Measurements on LiLuF4 (I41/a) find a refractive index of 1.468 (scheelite, at 632.8 nm, in the basal plane, 300 K). According to r2SCAN shifted to the HSE06 gap, tetragonal lithium lutetium fluoride has a static index of refraction (electronic only) of 1.50, a high-frequency dielectric constant of 2.24, a n(589 nm) of 1.50, a long-wavelength birefringence of 0.009, a Δn at 589 nm of 0.009 and an Abbe number of 120.

At the r2SCAN+rVV10 level, C6H12CaO12Zn [C2/c] shows a mean Bader basin volume V_Bader of Ca of 11.5 Å³, a mean Bader basin volume V_Bader of Zn of 8.7 Å³, a mean Bader basin volume V_Bader of H of 3.0 Å³, a mean Bader basin volume V_Bader of C of 6.3 Å³ and a mean Bader basin volume V_Bader of O of 15.9 Å³.

At the DFT-r2SCAN level, Sc₈P₃Te₃Se [#166] shows a real part of the dielectric function at 633 nm of 4.2 and an imaginary relative permittivity (2nk) at 633 nm of 8.9.

According to DFT-r2SCAN, Co3Sn5Ge [C2/m] has a number of 3d electrons per cobalt atom in filled states of 8.0, an occupied Co 3d band centre relative to EF of -2.19 eV, a number of 5s electrons per tin atom in filled states of 1.6, an occupied Sn 5s band centre relative to EF of -7.39 eV, a number of 5p electrons per tin atom in filled states of 2.5 and an occupied Sn 5p band centre relative to EF of -3.35 eV.

At the DFT-r2SCAN level, HfTi2B6 [P6/mmm] shows a number of 5d electrons per hafnium atom in filled states of 3.1, an occupied Hf 5d band centre relative to EF of -4.46 eV, a number of 3d electrons per titanium atom in filled states of 2.8, an occupied Ti 3d band centre relative to EF of -3.19 eV, a number of 2p electrons per boron atom in filled states of 2.6 and an occupied B 2p band centre relative to EF of -5.29 eV.

At the r2SCAN+U level, 1:2 ordered perovskite barium cobalt niobate shows a modulus of rigidity of 77.4 GPa, a Young's modulus E of 198 GPa, a Poisson ratio (ν) of 0.28, a ρ of 6.45 g cm⁻³, an inverse volume compressibility of 147 GPa and an A^U of 0.25.

At the DFT-r2SCAN level, LiSr₂NH₂ [#62] shows a conduction-band density-of-states effective mass of 3.0 m0, an effective density of states at the conduction band edge at 300 K of 1.3e+20 cm^-3, an energy separation between the two lowest conduction bands of 0.00 eV, a hole effective mass mh* of 6.3 m0, a hole DOS effective mass of 23 m0 and an effective valence band density of states (300 K) of 2.8e+21 cm^-3.

According to DFT-r2SCAN, Hf₂NbZn₂ [#12] has a number of 5d electrons per hafnium atom in filled states of 3.3, an occupied Hf 5d band centre relative to EF of -1.72 eV, a number of 4d electrons per niobium atom in filled states of 4.6, an occupied Nb 4d band centre relative to EF of -1.36 eV, a number of 3d electrons per zinc atom in filled states of 9.9 and an occupied Zn 3d band centre relative to EF of -7.28 eV.

At the DFT-r2SCAN level, Ca2CuP2 [C2/m] shows a number of 3d electrons per copper atom in filled states of 9.8, an occupied Cu 3d band centre relative to EF of -4.05 eV, a number of 3p electrons per phosphorus atom in filled states of 4.6 and an occupied P 3p band centre relative to EF of -3.36 eV.

At the DFT-r2SCAN level, Y₃Mg₂In₄ [#12] shows an absorptive part ε2 of the interband dielectric function averaged from 800 to 2500 nm of 27.

At the r2SCAN+rVV10 level, (HCl)₂(Br₂) [#2] shows an electron effective mass of 2.20 m0.

According to r2SCAN+rVV10 shifted to the HSE06 gap, CsSb₂ [#12] has a calculated absorption onset energy minus bandgap of 0.39 eV, an energy at which direct absorption first reaches 10 per micrometre of 0.87 eV, a 589 nm absorption coefficient due to k-conserving transitions of 35 per μm and an ideal solar cell efficiency for a 0.5 μm thick absorber with direct absorption only of 5.2 %.

According to DFT-r2SCAN, NiCu6 [R-3m] has a Fermi-level DOS projected onto Ni 3d orbitals (per eV per Ni atom) of 0.73 and a Fermi-level DOS projected onto Cu 3d orbitals (per eV per Cu atom) of 0.11.

At the DFT-r2SCAN level, Zr2SeS2 [C2/m] shows a mean Bader charge on zirconium atoms of 1.90 e, a mean Bader charge on selenium atoms of -1.18 e and a mean Bader charge on sulfur atoms of -1.31 e.

According to r2SCAN shifted to the HSE06 gap, La(OH)S [#11] has a refractive index n for 589 nm light polarised normal to (001) of 2.10, a nb(589 nm) of 2.14 and a RI at 589 nm (along a) of 2.32.

At the DFT-r2SCAN level, Ti3Ir2Si3 [Cmcm] shows a mean Bader charge on titanium atoms of 1.42 e, a mean Bader charge on iridium atoms of -2.14 e and a mean Bader charge on silicon atoms of 0.01 e.

According to r2SCAN+rVV10, chalcostibite-type copper antimony diselenide has an electron effective mass parallel to the layers of 0.44 m0, a conduction-band density-of-states effective mass of 1.4 m0, an effective density of states at the conduction band edge at 300 K of 4.1e+19 cm^-3, an energy separation between the two lowest conduction bands of 0.00 eV, a hole effective mass mh* of 1.7 m0 and a mh* (∥ layers) of 1.5 m0.

At the DFT-r2SCAN level, BaMnS₂ [#62] shows a mean Mn spin moment together with the spin it induces in its surroundings of 4.77 μ_B.

At the DFT-r2SCAN level, the 155Gd Mössbauer spectrum of Gd₃Ni₆Si₂ [#229] shows a Gd isomer shift relative to the SmPd₃ source of 0.18 mm/s, an eQV_zz(Gd) of 7.20 mm/s, a Vzz(Gd) of 16.3 ×10²¹ V/m² and an asymmetry parameter of the electric field gradient at Gd of 0.01.

At the DFT-HSE06 level, RbAgPtCl₆ [#149] shows a calculated band gap of 2.67 eV.

According to r2SCAN+U, Fr5Ce2F12 [C2/m] has a magnetic moment per atom of 0.05 μ_B/atom.

According to r2SCAN+rVV10, AcInSn₂Br₈ [#2] has a calculated lowest direct energy gap with spin–orbit effects of 2.74 eV.

According to r2SCAN+U, CuMg₃₀NiO₃₂ [#123] has a spin splitting between the valence band edges of 0.44 eV and an energy separation between the spin-up and spin-down conduction band minima of 2.26 eV.

According to DFT-r2SCAN, Pd₄Pt₃Ag [#12] has a volume magnetization μ0M of 0.23 T and a spin polarization at EF of -42 %.